{"compound": "ordered Hf0.5Zr0.5O2", "space_group": "Cmmm, no. 65", "system": "Co_i center", "method": "r2SCAN", "distance from the Co atom to its nearest neighbour, O (charge +4) [Å]": 1.86, "distance from the Co atom to its nearest neighbour, O (charge +3) [Å]": 1.88, "distance from the Co atom to its nearest neighbour, O (charge -1) [Å]": 1.90}
{"compound": "rhombohedral LaAlO3", "system": "Co_Al center", "method": "r2SCAN", "distance from the Co atom to its nearest neighbour, O (charge +2) [Å]": 1.86, "displacement of the Co atom from the lattice site (charge +2) [Å]": 0.00, "distance from the Co atom to its nearest neighbour, O (charge +1) [Å]": 1.88, "displacement of the Co atom from the lattice site (charge +1) [Å]": 0.00, "distance from the Co atom to its nearest neighbour, O (charge 0) [Å]": 1.92, "displacement of the Co atom from the lattice site (charge 0) [Å]": 0.00}